one-shot HSE06 on r²SCAN+rVV10 orbitals and geometries predicts that a free-standing (110) film of 6 cation layers cut from tetragonal (P42/nmc) Hf0.5Zr0.5O2 (indexed on a 3.6 × 3.6 × 5.2 Å cell, Hf and Zr in alternate planes, with 1 HF taken up on each face per 26 Å² cell) (remark: not checked against measurements; the bare film is only metastable; it may have no barrier to the lower form; only metastable) has an energy of adsorption on the initially bare film, per HF (negative when energetically favoured) of -2.192 eV.